First-principles data

ZnO
functional: DFT (PBEsol)
remark: doubtful
average electronic part of the relative permittivity: 5.633
experiment: electronic permittivity = 3.7 (wurtzite, 298 K)

AlCoO3 [No. 148], under 6 GPa pressure
functional: DFT (PBEsol)
remark: doubtful
average electronic part of the relative permittivity: 7.817
directionally averaged long-wavelength refractive index: 2.796

AlYN2 [No. 12]
functional: DFT (r2SCAN)
remark: doubtful
average electronic part of the relative permittivity: 6.863
directionally averaged long-wavelength refractive index: 2.620

gamma-GaSe [R3m], -2% biaxial strain in the (0001) plane
functional: PBE+D3(BJ)
remark: doubtful
average electronic part of the relative permittivity: 7.902
directionally averaged long-wavelength refractive index: 2.811
experiment: unstrained GaSe (phase not stated): electronic permittivity = 7 (single crystal, optical dielectric constant), refractive index = 2.75 (single crystal, at 1547 nm)

Ti2Yb2O7 [No. 227]
functional: DFT (PBEsol)
average electronic part of the relative permittivity: 6.014
directionally averaged long-wavelength refractive index: 2.452
linear birefringence (e-ray index minus o-ray index): 0.000

Tl3AsSe2S [No. 8], +1.6% [001] uniaxial strain
functional: DFT (PBE)
remark: doubtful
average electronic part of the relative permittivity: 9.504
directionally averaged long-wavelength refractive index: 3.083

TiSiO4 [No. 65], (001) biaxial strain, ε = -0.8%
functional: DFT (PBE)
remark: doubtful
average electronic part of the relative permittivity: 5.721

B1 AlN, shear strain of +1.2% between the [001] and [110] directions
functional: PBE+D3(BJ)
average electronic part of the relative permittivity: 5.145
experiment: unstrained AlN (P63mc): electronic permittivity = 4.6